Computed values

Formula, Space group, Case, Theory, Remark, Substitution energy [eV]
2H-NbS2, "P63/mmc, hexagonal", "I at the S position (I_{S}), 1 in every 16 substituted", r2SCAN+SOC, doubtful: it includes the strain energy of another functional's geometry, 0.1
4H-ZnS, P63mc, "Ge substituting for Zn (site 2 of 2), 1 in 16", HSE06 hybrid DFT, -, 2.8
In3Ga5Sb8, "P-4m2, tetragonal", "Cd at the In position (Cd_{In}) (site 2 of 2), 1 in every 6 substituted", DFT (PBEsol), doubtful, 0.3
HfTe5, Cmcm, "Sc substituting for Hf, 1 in 6", SCAN+rVV10, doubtful, -0.5